Calculated properties

When the aqueous conversion of [Cu(HS)(H2O)4]⁺ (square pyramidal, doublet) to [Cu(HS)(H2O)3]⁺ (square planar, doublet) (balanced by liquid water; ligand, in any protonation state: sulfide) is calculated with ωB97M-V/SMD//B3LYP-D4 with no outer waters (remark: not checked against measurements), the Gibbs energy change under standard-state conditions at 25 °C is 8.1 kJ/mol.
We ran r2SCAN-D4/SMD//B3LYP-D4 with no outer waters on the aqueous conversion of [NiCl2(H2O)4] (octahedral, triplet) to [NiCl2(H2O)3] (square pyramidal, triplet) (reaction balanced with liquid water) (remark: not checked against measurements) and found that its Gibbs energy change under standard-state conditions at 25 °C is 20.7 kJ/mol.
We ran PBE0-D3(BJ)/SMD//B3LYP-D4 with no outer waters on the aqueous conversion of [Ta(H2P2O7)(OH)3(H2O)] (distorted octahedral, singlet, ligand bound by 2 phosphoryl O, protonated at phosphoryl O ×2) to [Ta(H3P2O7)(OH)4(H2O)] (octahedral, singlet, ligand bound by 1 phosphoryl O, protonated at phosphoryl O ×3) (balanced by liquid water; ligand, in any protonation state: pyrophosphate) (remark: not checked against measurements) and found that its Gibbs energy change under standard-state conditions at 25 °C is 24.2 kJ/mol.
When the aqueous conversion of [Hf(C3H4O3)(OH)2(H2O)3] (pentagonal bipyramidal, singlet, ligand bound by 1 alcohol O and 1 carboxyl O) to [Hf(C3H4O3)(OH)2(H2O)2] (octahedral, singlet, ligand bound by 1 alcohol O and 1 carboxyl O) (balanced by liquid water; ligand, in any protonation state: L-lactate) is calculated with PBE0-D3(BJ)/SMD//B3LYP-D4 with no outer waters (remark: not checked against measurements), the Gibbs energy change under standard-state conditions at 25 °C is -20.3 kJ/mol.
When the aqueous conversion of [Ta(C10H12N2O8)(OH)(H2O)] (square antiprismatic, singlet, ligand bound by 2 amine N and 4 carboxyl O) to [Ta(C10H12N2O8)(OH)] (pentagonal bipyramidal, singlet, ligand bound by 2 amine N and 4 carboxyl O) (balanced by liquid water; ligand, in any protonation state: ethylenediaminetetraacetate) is calculated with PBE0-D3(BJ)/SMD//B3LYP-D4 with no outer waters (remark: not checked against measurements), the Gibbs energy change under standard-state conditions at 25 °C is -20.0 kJ/mol.
We ran PBE0-D3(BJ)/SMD//B3LYP-D4 with no outer waters on the aqueous conversion of [Fe(H2NSO3)(H2O)5]²⁺ (octahedral, sextet, ligand bound by 1 sulfuryl O) to [Fe(H2NSO3)(H2O)5]²⁺ (octahedral, sextet, ligand bound by 1 amide N) (ligand, in any protonation state: sulfamate) (remark: not checked against measurements) and found that its Gibbs energy change under standard-state conditions at 25 °C is 20.1 kJ/mol.
We ran ωB97M-V/SMD//B3LYP-D4 with 12 explicit outer waters and a learned potential's vibrations on the aqueous conversion of [MoO2Cl2(OH)]²⁻ (trigonal bipyramidal, doublet) to [MoOCl2(OH)3]²⁻ (octahedral, doublet) (reaction balanced with liquid water) (remark: not checked against measurements; unsure by about 10 kJ/mol) and found that its Gibbs energy change under standard-state conditions at 25 °C is 1.0 kJ/mol.
When the aqueous conversion of [Zn(CH4N2O)(H2O)5]²⁺ (octahedral, singlet, ligand bound by 1 carbonyl O) to [Zn(CH4N2O)(H2O)4]²⁺ (trigonal bipyramidal, singlet, ligand bound by 1 carbonyl O) (balanced by liquid water; ligand, in any protonation state: urea) is calculated with PBE0-D3(BJ)/SMD//B3LYP-D4 with no outer waters (remark: not checked against measurements), the Gibbs energy change under standard-state conditions at 25 °C is 9.7 kJ/mol.